DFT results

| formula | space group | case | method | remark | result | experiment |
|---|---|---|---|---|---|---|
| L12 Mg3Sn | - | - | MS2 | doubtful | mean Fermi velocity 9.688 10⁵ m/s | - |
| tetragonal barium palladium oxide BaPdO2 | P4/mmm, #123 | - | LDA | - | mean Fermi velocity 2.919 10⁵ m/s | - |
| LiGa3 | Pm-3m | on the lattice of LiAl3 | LDA (VWN) | doubtful | mean Fermi velocity 12.31 10⁵ m/s | - |
| MoN | C2/m | - | r²SCAN+D3(BJ) | - | mean Fermi velocity 4.628 10⁵ m/s; energy relative to the P63/mmc structure 269.7 meV/atom | - |
| hexagonal ordered Hf0.5Ti0.5N | P-6m2, #187 | - | TPSS | doubtful | mean Fermi velocity 4.099 10⁵ m/s | - |
| HfZrN2 | P-6m2 | - | PW91 | doubtful | mean Fermi velocity 4.619 10⁵ m/s | - |
| Hf2SiO | R-3m | - | PBEsol | - | mean Fermi velocity 3.692 10⁵ m/s | - |
| NiAl3 | R-3m | +1.5% biaxial strain in the (0001) plane | PBEsol | doubtful | mean Fermi velocity 6.206 10⁵ m/s; energy relative to the unstrained cell 3.354 meV/atom | - |
| LaAlGe | P-6m2 | - | PBEsol+SOC | - | mean Fermi velocity 3.693 10⁵ m/s | - |
| NiFe | P-6m2 | -2.4% uniaxial strain along [1-100] | PBEsol | - | mean Fermi velocity 3.337 10⁵ m/s; spin polarisation near the Fermi level -42.92 %; largest spin moment on one atom 2.380 μB; energy relative to the unstrained cell 4.256 meV/atom; uniaxial stress, positive in tension -5.033 GPa | unstrained Fe0.5Ni0.5 (alloy, Fm-3m): ordered moment = 2.54 μB (single crystal, for Fe, 300 K, disordered, neutron scattering) |
| orthorhombic NiCu3 intermetallic | Pmmm, #47 | constrained to the PtCu3 lattice | LDA | - | mean Fermi velocity 4.837 10⁵ m/s | - |
| cubic YPdCd intermetallic | F-43m, #216 | - | PBE | - | mean Fermi velocity 5.187 10⁵ m/s; shear modulus (Hill average) 18.42 GPa; Young's modulus (Hill average) 50.76 GPa; elastic constant C11 107.5 GPa; elastic constant C12 50.03 GPa; elastic constant C44 13.58 GPa | - |
| cubic Sb | Pm-3m, #221 | - | rev-vdW-DF2 | - | mean Fermi velocity 15.82 10⁵ m/s | - |
| tetragonal Fe2PtNi intermetallic | I4/mmm, #139 | - | PBEsol | - | mean Fermi velocity 4.460 10⁵ m/s; largest spin moment on one atom 2.761 μB; Drude plasma energy (mean over directions) 6.011 eV; Drude plasma energy (in the basal plane) 6.021 eV; Drude plasma energy (along c) 5.992 eV; resistivity times mean free path, ρλ (mean over directions) 7.996 10⁻¹⁶ Ω m² | - |
| Ba3Ca | Fm-3m | - | r2SCAN | doubtful | mean Fermi velocity 2.198 10⁵ m/s | - |
| L12 ScGa3 | Pm-3m | - | AM05 | doubtful | mean Fermi velocity 6.128 10⁵ m/s | - |